| formula | case | method | remark | ⁶⁷Zn quadrupole coupling constant (C_Q) [MHz] |
|---|---|---|---|---|
| amorphous InGaZnO4 of low density (4.75 g/cm³) | Zn atom (bonded to 4 O; 3.27 Å from the defect) at an O vacancy holding one H (charge +1; as H on metal; the missing O was bonded to 2 In and 1 Ga; nearest metals Ga at 1.9 Å, In at 2.4 Å, In at 2.9 Å, Zn at 3.3 Å and Zn at 4.0 Å) | LAK on r2SCAN geometries | such values missed their lab check; a learned potential made the glass | 43.6 |